Computed values

According to PET-OMat-S (machine-learned potential), AlN (uniaxial [0001] strain of +2%) has a strain energy E_s of 4.358 meV/atom and a uniaxial tensile stress (negative in compression) of 6.657 GPa.